Computed values

## rubidium tetrafluoroferrate(III) (RbFeF₄) [P4/mmm]
r²SCAN results
r2SCAN saturation magnetization μ_0M_s: 0.00 T